At the PBEsol level, YAgS2 (P-421m) shows an E<sub>f</sub> of -1.39 eV/atom.
At the GAM level, AgCuSn (R-3m) shows an E<sub>f</sub> of 0.20 eV/atom.
At the MACE-MPA-0 (machine-learned potential) level, Ba3La (I4/mmm) shows an E<sub>f</sub> of 0.17 eV/atom.
At the RPA@r2SCAN level, Ag<sub>2</sub>Ba (P6/mmm) shows an E<sub>f</sub> of -0.26 eV/atom.
According to r2SCAN-L, MgSi (P21/m) (remark: doubtful: it includes the strain energy of another functional's geometry) has an E<sub>f</sub> of 0.01 eV/atom.
According to optB88-vdW, Au<sub>2</sub>InMgZr<sub>8</sub> (I4/mmm) (remark: doubtful: it includes the strain energy of another functional's geometry) has an E<sub>f</sub> of -0.29 eV/atom.
At the PBEsol level, Ga<sub>3</sub>N<sub>2</sub>Sb (Cm) shows an E<sub>f</sub> of -0.13 eV/atom.
At the PBEsol level, Lu<sub>6</sub>NbO<sub>12</sub> (R-3) shows an E<sub>f</sub> of -3.37 eV/atom.